First-principles data

## orthorhombic ZnHg₂SSe₂ [Imm2, no. 44], using the Cd₂ZnSSe₂ cell parameters
DFT (r2SCAN) results
mean distance to the nearest neighbour: 2.456 Å
mean distance from the Hg site to its 4 nearest neighbours: 2.627 Å

## tetragonal Ru-Ti-Al compound RuTiAl [I4mm, no. 107], +4.5% shear, axes [110] and [001]
DFT (r2SCAN) results
mean distance to the nearest neighbour: 2.554 Å
shortest distance from Ru to its first shell of neighbours: 2.550 Å
longest distance from Ru to its first shell of neighbours: 2.671 Å

## Sn3Ge2S10 [P-3m1], -2.4% biaxial strain in the (0001) plane, other dimensions held
r2SCAN+rVV10 results
mean distance to the nearest neighbour: 2.484 Å
shortest distance from S to its first shell of neighbours: 2.427 Å
longest distance from S to its first shell of neighbours: 2.522 Å

## Mg2Cd3S4Se [R3m], +1.5% biaxial strain in the (10-10) plane, other dimensions held
hybrid DFT (HSE06) results
mean distance to the nearest neighbour: 2.536 Å
shortest distance from S to its first shell of neighbours: 2.478 Å
longest distance from S to its first shell of neighbours: 2.580 Å

## tetragonal titanium niobium gallium arsenide TiNbGa₂As₂ [P4mm, no. 99], using the TiNbSi₂As₂ cell parameters
DFT (r2SCAN) results
mean distance to the nearest neighbour: 2.546 Å
mean distance from the Ga site to its 8 nearest neighbours: 2.619 Å

## magnesium aluminate spinel [Fd3̄m, no. 227], -4.5% axial strain along [111] at fixed cross-section
DFT (r2SCAN) results
mean distance to the nearest neighbour: 1.883 Å
shortest distance from Mg to its first shell of neighbours: 1.880 Å
longest distance from Mg to its first shell of neighbours: 1.911 Å

## tetragonal La-Ir-Ga compound LaIrGa₅ [P4/mmm, no. 123], using the LaCoGa₅ cell parameters
DFT (r2SCAN) results
mean distance to the nearest neighbour: 2.676 Å
mean distance from the Ir site to its 8 nearest neighbours: 2.529 Å

## MgHgCdS3 [Imm2], on the lattice of MgHgZnS3
DFT (r2SCAN) results
mean distance to the nearest neighbour: 2.430 Å
mean distance from the Cd site to its 4 nearest neighbours: 2.475 Å

## cubic Au-Ag-Zn compound AuAgZn₂ [Fm3̄m, no. 225], using the ScAgZn₂ cell parameters
DFT (r2SCAN) results
mean distance to the nearest neighbour: 2.770 Å
mean distance from the Au site to its 8 nearest neighbours: 2.770 Å

## tetragonal scandium manganese silver carbide Sc₂MnAgC [P4/mmm, no. 123], +1.5% axial strain along [001] at fixed cross-section
DFT (r2SCAN) results
mean distance to the nearest neighbour: 2.309 Å
shortest distance from Mn to its first shell of neighbours: 1.977 Å
longest distance from Mn to its first shell of neighbours: 1.977 Å

## monoclinic ZrS₃ (zirconium trisulfide) [P2₁/m, no. 11], (001) plane strained biaxially by -3.6%, remaining dimensions unchanged
r2SCAN+D3(BJ) results
mean distance to the nearest neighbour: 2.321 Å
shortest distance from Zr to its first shell of neighbours: 2.575 Å
longest distance from Zr to its first shell of neighbours: 2.645 Å

## orthorhombic Ba₂In₂O₅ (barium indate) [Ima2, no. 46], +2.4% axial strain along [100] at fixed cross-section
DFT (r2SCAN) results
mean distance to the nearest neighbour: 2.230 Å
shortest distance from In to its first shell of neighbours: 2.062 Å
longest distance from In to its first shell of neighbours: 2.379 Å

## monoclinic gallium aluminum phosphide Ga₂Al₃P₅ [C2, no. 5], using the Ga₂Al₃As₅ cell parameters
DFT (r2SCAN) results
mean distance to the nearest neighbour: 2.455 Å
mean distance from the P site to its 4 nearest neighbours: 2.457 Å

## orthorhombic K₃Rb₃OSe₂ [Fmm2, no. 42], using the Rb₃K₃OTe₂ cell parameters
DFT (r2SCAN) results
mean distance to the nearest neighbour: 2.839 Å
mean distance from the Se site to its 12 nearest neighbours: 3.855 Å

## monoclinic Al₂SSe₂ [Cm, no. 8], using the Ga₂SSe₂ cell parameters
DFT (r2SCAN) results
mean distance to the nearest neighbour: 2.327 Å
mean distance from the Al site to its 4 nearest neighbours: 2.355 Å

## tetragonal scandium manganese silicide ScMn₂Si₂ [I4/mmm, no. 139], using the ErMn₂Si₂ cell parameters
DFT (PBEsol) results
mean distance to the nearest neighbour: 2.469 Å
mean distance from the Sc site to its 16 nearest neighbours: 3.077 Å

## orthorhombic Sc-Zr compound ScZr₃ [Pmm2, no. 25], using the YZr₃ cell parameters
DFT (r2SCAN) results
mean distance to the nearest neighbour: 3.240 Å
mean distance from the Sc site to its 12 nearest neighbours: 3.302 Å

## trigonal Sc-Cu-Ga compound Sc₂CuGa₃ [P3m1, no. 156], using the Sc₂AuGa₃ cell parameters
DFT (r2SCAN) results
mean distance to the nearest neighbour: 2.660 Å
mean distance from the Cu site to its 10 nearest neighbours: 2.813 Å

## orthorhombic calcium rhodium platinum boride Ca₂Rh₃Pt₂B₄ [Fmmm, no. 69], using the Ca₂Rh₃Co₂B₄ cell parameters
DFT (r2SCAN) results
mean distance to the nearest neighbour: 2.217 Å
mean distance from the Pt site to its 4 nearest neighbours: 2.086 Å

## rhombohedral titanium aluminum oxide TiAlO₃ [R3̄, no. 148], (0001) plane strained biaxially by +1%, remaining dimensions unchanged
DFT (r2SCAN) results
mean distance to the nearest neighbour: 1.899 Å
shortest distance from O to its first shell of neighbours: 1.867 Å
longest distance from O to its first shell of neighbours: 2.113 Å

## rhombohedral Al₇P₂AsSb₄ [R3m, no. 160], using the Ga₇P₂AsSb₄ cell parameters
DFT (r2SCAN) results
mean distance to the nearest neighbour: 2.489 Å
mean distance from the Al site to its 4 nearest neighbours: 2.551 Å

## AlN [Fm-3m], +1.6% uniaxial strain along [111], other dimensions held
DFT (r2SCAN) results
mean distance to the nearest neighbour: 2.028 Å
shortest distance from Al to its first shell of neighbours: 2.028 Å
longest distance from Al to its first shell of neighbours: 2.028 Å

## tetragonal AlIn₂P₂As [I4̄m2, no. 119], (001) plane strained biaxially by +1.6%, remaining dimensions unchanged
DFT (r2SCAN) results
mean distance to the nearest neighbour: 2.518 Å
shortest distance from In to its first shell of neighbours: 2.582 Å
longest distance from In to its first shell of neighbours: 2.630 Å

## monoclinic K₂HOCl [P2₁/m, no. 11], +2% axial strain along [001] at fixed cross-section
DFT (r2SCAN) results
mean distance to the nearest neighbour: 2.030 Å
shortest distance from Cl to its first shell of neighbours: 2.923 Å
longest distance from Cl to its first shell of neighbours: 3.659 Å

## orthorhombic AlGaNAs [P222₁, no. 17], (010) plane strained biaxially by +2%, remaining dimensions unchanged
DFT (r2SCAN) results
mean distance to the nearest neighbour: 2.126 Å
shortest distance from Ga to its first shell of neighbours: 2.141 Å
longest distance from Ga to its first shell of neighbours: 2.141 Å

## trigonal Na₂TeI₆ [P3̄1m, no. 162], using the Ag₂TeI₆ cell parameters
HSE06+D3 results
mean distance to the nearest neighbour: 2.973 Å
mean distance from the Na site to its 6 nearest neighbours: 3.111 Å

## orthorhombic BaS₃ (barium trisulfide) [Cmcm, no. 63], using the BaSe₃ cell parameters
DFT (r2SCAN) results
mean distance to the nearest neighbour: 2.354 Å
mean distance from the S site to its first shell of neighbours: 2.075 Å

## Zr4CN3 [Amm2], on the lattice of Nb4CN3
DFT (r2SCAN) results
mean distance to the nearest neighbour: 2.227 Å
mean distance from the Zr site to its 6 nearest neighbours: 2.238 Å

## orthorhombic V₂Sn₂CGe₃ [Pmm2, no. 25], using the Sn₂Si₂CGe₃ cell parameters
DFT (PBEsol) results
mean distance to the nearest neighbour: 2.304 Å
mean distance from the V site to its first shell of neighbours: 2.254 Å

## rhombohedral strontium bismuth oxide SrBi₂O₄ [R3̄m, no. 166], +4.5% axial strain along [112̄0] at fixed cross-section
rVV10 results
mean distance to the nearest neighbour: 2.213 Å
shortest distance from Sr to its first shell of neighbours: 2.586 Å
longest distance from Sr to its first shell of neighbours: 2.627 Å

## tetragonal Ca₃PIBr₂ [P4/mmm, no. 123], using the Ca₃AsIBr₂ cell parameters
DFT (r2SCAN) results
mean distance to the nearest neighbour: 2.959 Å
mean distance from the P site to its 6 nearest neighbours: 3.016 Å

## monoclinic scandium hafnium oxide Sc₂Hf₂O₇ [C2/m, no. 12], using the In₂Hf₂O₇ cell parameters
hybrid DFT (HSE06) results
mean distance to the nearest neighbour: 1.993 Å
mean distance from the Sc site to its 6 nearest neighbours: 2.195 Å